Computed values

transition-state theory on ωB97M-V//r2SCAN+rVV10 run on methylated amorphous SiO₂ with 2.8 × 10¹⁴ Si-CH₃/cm² and 1.4 × 10¹⁴ OH/cm² (SiOCH model), acetone adsorbed, 1.45 nm² cell, gas at 10 Pa (remark: not checked against measurements; one patch of a glass that a learned potential made; the slab may have a lower form) finished: log10 of the fractional coverage of physisorbed or chemisorbed intact molecules in equilibrium with the gas at 250 °C, not counting reactions = -5.3